Task: estimate the PBE result for Sc2InN3 (P-3m1) (+0.8% biaxial strain in the (0001) plane).
Answer: strain energy 1.811 meV per atom and ⟨σ∥⟩ (tension positive) 3.405 GPa

Task: estimate the GFN1-xTB (tight binding) result for ordered CoGe0.25Si0.75 (R3) (+3% biaxial strain in the (0001) plane).
Answer: strain energy 15.36 meV per atom and ⟨σ∥⟩ (tension positive) 6.515 GPa

Task: estimate the AM05+SOC result for CsCl-type SiRu (Pm-3m) (+0.8% biaxial strain in the (001) plane).
Answer: strain energy 2.870 meV per atom and ⟨σ∥⟩ (tension positive) 4.783 GPa

Task: estimate the PET-OMAD-S (machine-learned potential) result for Ba2BiTaO6 (I4/m) (+2.4% uniaxial strain along [001]).
Answer: strain energy 5.558 meV per atom and tension-positive uniaxial stress 4.610 GPa

Task: estimate the MACE-MPA-0 (machine-learned potential) result for TiWO5 (Amm2) (+1.5% biaxial strain in the (100) plane, other dimensions held).
Answer: strain energy 7.794 meV per atom and ⟨σ∥⟩ (tension positive) 5.893 GPa

Task: estimate the SCAN result for Mn2FeCo (P4/mmm) (+2% uniaxial strain along [001]) (remark: doubtful: it includes the strain energy of another functional's geometry).
Answer: strain energy -0.786 meV per atom

Q: What does PBE give for CdZnO2 (Cm) (-1.5% biaxial strain in the (001) plane)?
A: The strain energy is 2.573 meV per atom and the ⟨σ∥⟩ (tension positive) is -1.821 GPa.

Q: What does PBE give for oldhamite (CaS) (+1.2% biaxial strain in the (111) plane)?
A: The strain energy is 2.289 meV per atom and the ⟨σ∥⟩ (tension positive) is 1.305 GPa.

Q: What does PET-OMat-S (machine-learned potential) give for NiCo3Si8 (Pmmm) (+1.5% uniaxial strain along [100])?
A: The strain energy is 1.517 meV per atom and the tension-positive uniaxial stress is 2.515 GPa.

Q: What does PET-OMat-S (machine-learned potential) give for MnY2BaO5 (Immm) (+1.6% uniaxial strain along [100], other dimensions held)?
A: The strain energy is 2.474 meV per atom and the tension-positive uniaxial stress is 3.285 GPa.

Q: What does PBE give for SiO2 (C222_1) (+2% biaxial strain in the (001) plane)?
A: The strain energy is 2.548 meV per atom and the ⟨σ∥⟩ (tension positive) is 1.247 GPa.

Q: What does GFN1-xTB (tight binding) give for MnP-type NiSi (Pnma) (-1.5% biaxial strain in the (100) plane) (remark: doubtful: it relaxed to a cell whose proportions differ from the given one's by over 8%)?
A: The strain energy is 2.050 meV per atom and the ⟨σ∥⟩ (tension positive) is -1.845 GPa.